DFT results

| formula | symmetry | system | theory | remark | result |
|---|---|---|---|---|---|
| the reaction Si3H8* → SiH3SiH2SiH2* + H* on Ni/Si-terminated NiSi(111) precovered with 2.6 PF3 per nm² | - | 1.16 nm² cell | r2SCAN+rVV10//rev-vdW-DF2 | the same calculation in rev-vdW-DF2 missed its lab check on clean surfaces' barriers; an adsorbed state may be short-lived | activation barrier from the adsorbed reactant 0.18 eV |
| Ge | - | vacancy–F complex (Va<sub>Ge</sub>–F<sub>i</sub>), in its lowest form at each charge | r2SCAN | the spin is unsure | transition level above valence band (0/-1) 0.14 eV; pressure coefficient of the transition level's height above the valence band (0/-1) 7 meV/GPa; pressure coefficient of the transition level's depth below the conduction band (0/-1) 39 meV/GPa |
| Pb<sub>2</sub>ZrTiO<sub>6</sub> | #160 | Fe dopant on a Pb site, on the 3a site with 9 O neighbours at a mean 2.77 Å | r2SCAN | a lower state may be missing | local moment on the Fe atom (charge +3, in its PAW sphere) 2.93 μB; local moment on the Fe atom (charge +2, in its PAW sphere) 3.09 μB; local moment on the Fe atom (charge +1, in its PAW sphere) 2.73 μB; local moment on the Fe atom (charge 0, in its PAW sphere) 3.57 μB; local moment on the Fe atom (charge -1, in its PAW sphere) 3.19 μB; local moment on the Fe atom (charge -2, in its PAW sphere) 3.00 μB |
| a Si dangling bond (backed by three Si) near the interface of HfSiO4 on Si(001) | - | 0.5 Å into the Si from interface 2, the lower (001) face of Si against HfSiO4, total charge 0, reaction: Si-Cl + H2O → Si-OH + HCl | RPBE | one path at one site in one model; not checked against measurements | energy of the initial state relative to the neutral passivated site alone and H2O in the gas 0.20 eV; energy of the final state relative to the neutral passivated site alone and H2O in the gas 1.38 eV |
| amorphous InGaZnO_x (In/Ga/Zn molar ratio 2/3/1) | - | O atom (bonded to 1 In and 2 Ga; 3.07 Å from the defect) at an O vacancy (charge +2; the missing O was bonded to 3 In; nearest metals In at 2.2 Å, In at 2.4 Å, In at 2.7 Å, Ga at 2.8 Å and Zn at 3.3 Å) | r2SCAN | such values missed their lab check; a learned potential made the glass | quadrupole coupling C_Q of ¹⁷O 6.23 MHz; field-gradient asymmetry η 0.20 |
| amorphous In-Zn oxide (In:Zn = 2:1) | - | O atom (bonded to 2 In and 2 Zn at 1.97 to 2.24 Å), defect-free, quenched sample 3 | r2SCAN with semicore states | such values missed their lab check; a learned potential made the glass; the sign means little, as η is near 1 | quadrupole coupling C_Q of ¹⁷O 1.76 MHz |
| bare (110)-oriented molybdenum surface | - | Ta atom (bonded to 5 F, and to Mo of the surface) of intact adsorbed TaF5, coverage 0.89 per nm² | r2SCAN on r2SCAN+rVV10 geometries | partly dissociated, with a bond stretched by over 18% | Bader charge of Ta (ground state) 2.23 e; Bader charge of Ta (with the core hole, counting its charge) 1.79 e; adsorbate's gain of Bader electrons with the core hole (which overstates the charge transfer) 1.26 |
| IrAl | #221 | vacancy-mediated Mg diffusion, on Al's site, paired with a vacancy of Al | PBEsol on r2SCAN geometries | not checked against measurements; activation energies built on it missed their lab check | migration barrier (in all three dimensions) 2.66 eV; top of the highest hop in which the guest moves (above the lowest guest-vacancy pair) 2.66 eV |
| bare AlN(10-10) surface | - | N atom (in C8H24N4Ta; bonded to 2 C and Ta, and to Al of the surface; one of 2 alike) of reacted Ta(NMe2)5 (split into C8H24N4Ta (on Al and N) and C2H6N (on Al)), coverage 0.59 per nm² | HSE06 ΔSCF on r2SCAN+rVV10 geometries | not checked against measurements; other products may be lower | core-level N 1s binding-energy shift (relative to N bonded to 2 C and Ta in gaseous Ta(NMe2)5, a mean over 5 such atoms) 1.31 eV |
| rutile SnO<sub>2</sub> | #136 | In–H complex (In<sub>Sn</sub>–H<sub>i</sub>), charge +1, spin 1/2, about C1 symmetry, nucleus: O with 2 Sn at 2.17 to 2.18 Å and 1 In at 2.30 Å, with the most spin | HSE06 | - | principal ¹⁷O hyperfine value (smallest in size) 78.8 MHz; principal ¹⁷O hyperfine value (middle in size) 80.1 MHz; principal ¹⁷O hyperfine value (largest in size) -315 MHz; core-polarization part of the isotropic ¹⁷O hyperfine coupling 113 MHz |
| HfS2 (P-3m1) with P on 5.56% of the S sites (1.7×10²¹ cm⁻³) | - | bulk layered crystal, periodic array of neutral dopants, at the undoped r2SCAN+rVV10 lattice, no spin-orbit coupling | r2SCAN on r2SCAN+rVV10 geometries | not checked against measurements; its carriers are neither clearly free nor bound; the valence band edge is ill-defined | mean energy of the minority-spin P p level in the valence band (above the valence band edge) -0.090 eV; bottom of the minority-spin P p level in the valence band (above the valence band edge) -0.52 eV; top of the minority-spin P p level in the valence band (above the valence band edge) 0.43 eV; filling of the minority-spin P p level in the valence band 76 %; share on P of the minority-spin P p level in the valence band 29 % |
| cubic BAs | F-43m | Sc on B's site, net spin 1 μB at charge +1 and 0 μB at charge 0 | r2SCAN | it has rearranged away from the named sites; one charge would lose its carrier to a band | mass-weighted displacement ΔQ between the charge states (+1/0) 4.58 amu^½ Å; largest displacement of an atom between the charge states (+1/0) 0.52 Å |
| rock salt PbSe | #225 | interstitial Al atom | HSE06 | a further charge may be stable; a lower state may be missing; this method missed its lab check | highest stable charge 3 e; lowest stable charge 0.00 e |
| clean amorphous HfO<sub>2</sub> after addition of HCl at 0.8 nm⁻² | - | recoil ejection of HfCl from the surface, kick along the outward normal to the group HfCl as a whole, which has 5 Hf-O bonds to the surface and whose Hf lies 2.21 Å below the highest atom, 1.19 nm² cell at 0 K, one trajectory after a recoil of 25.37 eV, the departing fragment being the kicked atoms with any ligands that hung on them, less any that have broken away | r2SCAN molecular dynamics | may be off, as the trajectory didn't conserve energy well; a learned potential made the glass | magnetic moment within the departing fragment's atomic spheres (at 98.8 fs) 0.00 μB; magnetic moment within the departing fragment's atomic spheres (at 118.3 fs) 0.00 μB; magnetic moment within the departing fragment's atomic spheres (at 140.8 fs) 0.00 μB; magnetic moment within the departing fragment's atomic spheres (at 163.3 fs) 0.00 μB; magnetic moment within the departing fragment's atomic spheres (at 188.8 fs) 0.00 μB; magnetic moment within the departing fragment's atomic spheres (at 214.3 fs) 0.00 μB |
| InP | - | P–P complex (P<sub>In</sub>–P<sub>In</sub>), charge -2, C1 symmetry, local vibrational mode: the 10th highest of 10 found about its light atoms, shared by the defect's P and P, in a phonon gap | r2SCAN | further local modes may be missing | share of the mode's kinetic energy (on one of the defect's two P) 0.37; share of the mode's kinetic energy (on the other of the defect's two P) 0.17; share of the mode's kinetic energy (on a P 2.23 Å from the defect's P) 0.14; share of the mode's kinetic energy (on a P 2.22 Å from the defect's P) 0.09; share of the mode's kinetic energy (on a P 2.25 Å from the defect's P) 0.06; share of the mode's kinetic energy (on a P 2.17 Å from the defect's P) 0.04 |
| Co on the Al sublattice at the Σ7 (321)[-111] symmetric tilt GB of CsCl-ordered NiAl | - | substituting for Al 2.1 Å from the boundary plane, one solute atom per 0.92 nm² | r2SCAN | not checked against measurements | segregation energy from a substitutional site in bulk NiAl (negative if bound) -0.28 eV |
| Zn/Ti co-substituted wurtzite AlN with cation-site fractions of 8.33% Zn and 8.33% Ti | - | (0001) film at +3% biaxial strain, one quasi-random Al40Zn4Ti4N48 cell, lowest unconstrained path found for polarization reversal in 48 formula units | r2SCAN+rVV10 | not checked against measurements | switching barrier 68.4 meV per formula unit |
| ZrSi<sub>2</sub> | #63 | phosphorus trapped by the zirconium vacancy, P next to 2 Si and 5 Zr, one Si atom moved from its own site to a site of Zr | RPBE on rescaled r2SCAN geometries | not checked against measurements | binding energy of interstitial P to the vacancy (positive if they attract, without zero-point energy) 2.41 eV; binding energy of interstitial P to the vacancy (positive if they attract, with zero-point energy from r2SCAN) 2.41 eV |
| SrF<sub>2</sub> in its bulk form | Fm-3m | etch reaction SrF2(s) + 2 Hacnac(g) → Sr(acnac)2(g) + 2 HF(g) (acnac = 4-iminopent-2-en-2-olate) | r2SCAN+rVV10 | - | overall reaction energy per atom removed 4.58 eV |
| OH-terminated α-cristobalite SiO<sub>2</sub>(101) with 4.9 single Si-OH groups per nm² | - | band of the O-H stretch of weakly hydrogen-bonded OH bonded to Si (the lower in wavenumber of 2 such; one mode per cell) at the reacting site after the step O-SiMe3* + AlMe3 → O-AlMe2* + SiMe4 (earlier: SiMe3(NMe2) binds at O-H and loses NMe2 as HNMe2), 1.6 nm² cell | PBEsol | such values missed their lab check in r2SCAN+rVV10; the product may have lower forms | harmonic wavenumber 3562 cm-1 |
| amorphous In-Ga oxide (In:Ga = 1:2) | - | In atom (bonded to 5 O; 3.69 Å from the defect) at an O vacancy holding one H (charge -1; as H on metal; the missing O was bonded to 2 In and 2 Ga; nearest metals In at 1.8 Å, Ga at 2.0 Å, In at 2.1 Å, Ga at 2.5 Å and Ga at 3.7 Å) | r2SCAN | not checked against measurements; a learned potential made the glass; metals trap two of the electrons, and in HSE06 such forms are almost never as stable as charge +1; without the cell's charged background, about 0.2 eV higher per unit of positive charge; with the core hole its sign may differ | initial-state In 1s binding-energy shift (relative to its element's mean in the defect-free film) -0.06 eV; initial-state In 1s binding-energy shift (relative to the same atom without the defect) -0.04 eV |
| NbN | #187 | interstitial C diffusion, at rest C takes a site of N and pushes that atom out, at the highest saddle for diffusion in three dimensions, C next to 3 Nb and 4 N | r2SCAN | - | vibrational energy ħω of C in the fixed host (lower of two modes across the path) 83 meV; vibrational energy ħω of C in the fixed host (higher of two modes across the path) 122 meV |
| LuCu<sub>2</sub> | #74 | - | r2SCAN | not checked against measurements | product ρλ of resistivity and mean free path (constant mean free path, along a) 8.17 ×10⁻¹⁶ Ω m²; product ρλ of resistivity and mean free path (constant mean free path, along b) 14.6 ×10⁻¹⁶ Ω m²; product ρλ of resistivity and mean free path (constant mean free path, along c) 15.1 ×10⁻¹⁶ Ω m²; product ρλ of resistivity and mean free path (constant mean free path, averaged over directions) 11.7 ×10⁻¹⁶ Ω m² |
| SiC | #186 | O_C at the Si core of the vacancy-type Frank partial, 4H polytype, Burgers vector 1/4[0001], line along ⟨11-20⟩, fault plane (0001), lowest core structure found, one defect per 12.3 Å of line | r2SCAN | this method missed its lab check in Si | binding energy to the dislocation (positive if they attract, Fermi level at mid-gap, charge 0 at the core and +2 in the bulk) 1.79 eV; binding energy to the dislocation (positive if they attract, charge +2) 0.81 eV; binding energy to the dislocation (positive if they attract, charge +1) 1.91 eV; binding energy to the dislocation (positive if they attract, charge 0) 2.86 eV |